Simulation summary

| compound | space group | case | theory | remark | result |
|---|---|---|---|---|---|
| Cu12In3Sn | P4/mmm | - | HSE06 hybrid DFT | - | N(E) within ~0.4 eV of EF 0.239 states/eV per atom |
| BiCl6KMn | P312 | - | HSE06 hybrid DFT | - | total magnetic moment per atom 0.56 μB/atom |
| BaCaBi | P4/nmm | - | DFT (PBEsol) | - | frequency of the lowest Γ-point optical mode (negative values denote imaginary frequencies) 37.44 cm^-1 |
| FeHf2N | P6_3/mmc | - | PBEsol+SOC | - | N(E) within ~0.2 eV of EF 0.457 states/eV per atom; max. atomic spin moment ms 1.311 Bohr magnetons; maximum magnitude of the site-projected orbital moment 0.023 Bohr magnetons |
| CuGaSi2O6 | R3 | at 10 GPa | DFT (PBEsol) | - | computed energy gap 0.69 eV |
| K2NiPbO4 | P2/m | spins ferromagnetic | DFT (PBEsol) | - | volume 13.8 Å³ per atom |
| Ba4Zn2PNAs2 | Pm | - | r2SCAN meta-GGA | doubtful | me* 0.33 m_e |
| zinc-blende GeSn | - | - | r2SCAN meta-GGA | - | N(E) within ~0.2 eV of EF 0.015 states/eV per atom; E − E(Amm2) -250.9 meV atom⁻¹ |
| C2H4N2NiSe4 | P2_1/c | - | LDA+U | - | me* 2.31 m_e |
| rock-salt neptunium monosulfide | - | - | DFT-LDA | - | total magnetic moment per atom 1.77 μB/atom |
| PdSc2Zn | Fm-3m | - | r2SCAN meta-GGA | - | N(E) within ~0.2 eV of EF 0.592 states/eV per atom; average Fermi velocity 5.344 10⁵ m/s |
| Pd5S | C2/m | - | r2SCAN meta-GGA | without LO-TO splitting | highest-frequency Γ mode without LO–TO splitting 325 cm^-1 |